Formula; Space group; Case; Functional; Remark; Result
clean Ta(110) single-crystal surface; -; ordered monolayer of the alkyne C12H5F17 (R-C≡CH → RCC* + ½ H2, R = 1H,1H,2H,2H-perfluorodecyl), 3.26 molecules/nm², 1 per cell; rev-vdW-DF2; -; "number of gauche bonds in the tails 0 per cell; mean number of bonds to the surface 6 per molecule; mean bond length from the molecule's C to the surface's Ta 2.23 Å"
TiSi₂O₆ glass; -; one CH4 molecule, at one cell's bottleneck, in a ring of 2 Ti, 5 Si and 7 O atoms, centred 1.8 Å from the nearest atom of the undisturbed glass, closest contact H to O 1.99 Å; PBE0-D3(BJ) on r2SCAN+rVV10 geometries; "not checked against measurements; a learned potential made the glass; bonds of the glass change; a lower path may be missing"; "barrier to permeation (highest point of the easiest path through the glass, relative to the free gas) 1.63 eV; barrier to diffusion (highest point of the easiest path through the glass, relative to the lowest site) 1.96 eV"
S_O near the interface of monolayer MoS₂ capped with amorphous HfO₂; -; interface 2, depth 1.4 Å into a-HfO₂, 3 hafnium neighbors; HSE06+D3(BJ); "one site in one model; a metastable level; includes a wider rearrangement of the stack; not converged with the cell's size; an unsure charge correction; this method missed its lab check"; "transition level above valence band of monolayer MoS2 (+6/+5) 0.43 eV; transition level below conduction band of monolayer MoS2 (+6/+5) 1.69 eV; transition level above valence band of amorphous HfO2 (+6/+5) 1.34 eV; transition level below conduction band of amorphous HfO2 (+6/+5) 4.22 eV"
dipalladium silicide (Pd₂Si); P-62m, No. 189; Inᵢ diffusion; r2SCAN; not checked against measurements; "migration barrier (along [001]) 2.83 eV; solution energy at the highest saddle (against bulk In) 3.24 eV"
reaction Rh(MeCp)(chd)* → Rh(cyclo[C(CH2)CHCHCHCH])(chd)* + H* on Rh(111) precovered with 7.6 CO per nm²; -; 1.57 nm² cell, chd: 1,3-cyclohexadiene; harmonic transition-state theory on optB88-vdW//rev-vdW-DF2; "the same calculation in rev-vdW-DF2 missed its lab check on clean surfaces' barriers; any barrier to entering the layer is left out; may be too fast, as any rise to the separated fragments isn't counted"; log10 of the reaction probability per collision from the gas (300 °C, if the layer doesn't block it) 0.0
niobium(III) nitride (NbN); P-6m2, No. 187; Ge_Nb; r2SCAN; -; "Bader charge of Ge 0.62 e; magnetic moment of Ge 0 μB; relaxation volume 0.9 Å³; shortest Ge-N distance 2.36 Å; shortest Ge-Nb distance 2.88 Å"
single Au atom on freestanding graphene with a H-terminated four-atom hole (one C and its three neighbours), one H on each of 6 rim atoms; -; at the top of the penetration barrier; r2SCAN+rVV10; the highest hop lies on one face, not in the crossing; shortest Au-H distance 2.18 Å
reaction Co(tmeda)Cl2* → Co(CH3N(CH2)CH2CH2N(CH3)CH3)Cl2* + H* on Co/Si-terminated CoSi(100) precovered with 10.2 H per nm²; -; 1.56 nm² cell, tmeda: tetramethylethylenediamine; optB88-vdW//rev-vdW-DF2; "the same calculation in rev-vdW-DF2 missed its lab check on clean surfaces' barriers; the clean surface was searched harder than the layer; it binds differently on the clean surface"; energy of the transition state less that on the clean surface, both relative to the gas 2.88 eV
Ir(100): cyclo[C(O)CCHCHCHCH]* → cyclo[C(O)CCCHCHCH]* + H*; -; -; rev-vdW-DF2; not checked against measurements; reaction energy (each species adsorbed separately) -0.07 eV
clean Au(111) single-crystal surface; -; ordered monolayer of the carboxylic acid C3H6O2 (R-COOH → RCOO* + ½ H2, R = ethyl), 4.58 molecules/nm², 1 per cell; r2SCAN+rVV10 on rev-vdW-DF2 geometries; "this kind of calculation missed its lab check; such changes were mostly too negative; without the herringbone reconstruction"; change in work function on coating -0.76 eV
copper (Cu); Fm-3m, No. 225; Brᵢ, p(HBr) = p(H₂) = 1 bar, assuming no compound formation; r2SCAN; "not checked against measurements; the small cell strains the interstitial, raising its energy"; "log10 of the solubility in Br atoms per host atom (100 °C) -86.0; log10 of the solubility in Br atoms per host atom (400 °C) -49.3; log10 of the solubility in Br atoms per host atom (800 °C) -32.2"
otherwise H-covered 3C-SiC(001)-2×1; -; "reaction SiCl2(g) → SiCl2* (addition to dangling bonds; the Si atom bridges the two sites) at the two atoms of one dimer (bare Si and bare Si), 1.52 nm² cell"; r2SCAN+rVV10; -; zero-point correction to the reaction energy (from the separated reactants to the product) 0.08 eV